Computed values

WRuAl in P-62m / PET-OMat-S (machine-learned potential) / atomic volume: 14.9 Å³ per atom
PbSnO2 in P4mm / rev-vdW-DF2 / atomic volume: 19.0 Å³ per atom
K2NaCl3 in P-3m1 / DFT-PBE / atomic volume: 29.0 Å³ per atom
Ag2AlInTe4 in C2 / DFT-r2SCAN / atomic volume: 32.3 Å³ per atom